First-principles data

## Mo6C5 (C2/m)
MACE-MPA-0 (machine-learned potential) results
remark: without LO-TO splitting
top zone-centre optical mode: 707 1/cm